Task: estimate the LDA result for Rb4PtPdC4 (P-3m1, trigonal).
Answer: theoretical bandgap energy 1.3 eV

In experiments on CoSi2 (Fm-3m), the Young's modulus is 160 GPa, the C11 is 225 GPa (single crystal, 298 K, ultrasonic) and the C12 is 138 GPa (single crystal, 298 K, ultrasonic).
Q: What does LDA give for fluorite-type CoSi2 (Fm-3m)?
A: The average DOS within approximately ±0.2 eV of the Fermi level is 0.330 states/eV per atom, the average Fermi velocity is 7.758 10⁵ m/s, the isotropic shear modulus μ (Hill approximation) is 76.37 GPa, the VRH Young's modulus is 203.5 GPa, the elastic constant C11 is 273.9 GPa and the elastic constant C12 is 166.6 GPa.

Q: What does WC give for LaRu2BiO6 (R32, rhombohedral)?
A: The formation energy is -1.6 eV atom⁻¹.

Q: What does r2SCAN+rVV10 give for Ge2P2Te5 (P-3m1)?
A: The volume is 26 Å³/atom.

Q: What does PBEsol give for HfPtSiP (P4/nmm, tetragonal)?
A: The volume is 16 Å³/atom.

Task: estimate the PET-OMAD-S (machine-learned potential) result for Al3PAs2 (Imm2, orthorhombic).
Answer: Debye temperature derived from elastic moduli 399.0 K

Task: estimate the PBE result for Ca2ZrFeO6 (Fm-3m, cubic).
Answer: calculated density 4.468 g/cm3, ⟨d_NN⟩ 2.065 Å, unit cell dimension a 7.832 Å and Ca-site bond length averaged over the 12 nearest neighbours 2.771 Å

Task: estimate the MS2 result for orthorhombic magnesium silicon nitride (Pna2_1, orthorhombic).
Answer: harmonic mean of the directional hole effective masses 1.422 m_e

Q: What does PBE give for a two-dimensional crystal of GeSSe (+1.6% biaxial strain in its plane) (remark: doubtful)?
A: The electron affinity is 5.7 eV.

Q: What does r2SCAN give for ThCu2Sn2 (P4/nmm) (+2% biaxial strain in the (001) plane)?
A: The unit cell dimension a is 4.530 Å, the c-axis lattice parameter is 10.27 Å, the calculated density is 9.403 g/cm3, the ⟨d_NN⟩ is 2.710 Å, the min. Th–1NN distance is 3.322 Å and the maximum distance from Th to its first-shell neighbors is 3.527 Å.

Task: estimate the SevenNet-l3i5 (machine-learned potential) result for GaAl5PAs5 (P3m1, trigonal).
Answer: formation energy -0.2 eV atom⁻¹

Task: estimate the PBEsol result for Ti4InAlN2 (P-6m2, hexagonal) (+2.4% biaxial strain in the (11-20) plane).
Answer: lattice strain Δd/d_0 of the (11-20) planes -1.190 %

Task: estimate the GW (G0W0@PBE) result for Sc2InAlN4 (P4/mmm, tetragonal) (on the lattice of Sc2GaAlN4).
Answer: theoretical bandgap energy 1.7 eV

Q: What does PBEsol give for BaMn2Bi2 (I4/mmm, tetragonal) (remark: not the ground state)?
A: The theoretical bandgap energy is 0.0 eV.

Task: estimate the SevenNet-0 (machine-learned potential) result for Bi2WO6 (Aea2) (+1.6% uniaxial strain along [001], other dimensions held).
Answer: energy relative to the unstrained structure 1.412 meV/atom and uniaxial stress (tension positive) 1.897 GPa

In the lab, SrSeO4 (P21/c) shows a density of 4.25 g/cm³.
Task: estimate the PBEsol result for strontium selenate (F-43m, cubic).
Answer: calculated density 3.687 g/cm3, ⟨d_NN⟩ 1.893 Å, unit cell dimension a 7.461 Å and Sr-site bond length averaged over the 12 nearest neighbours 3.087 Å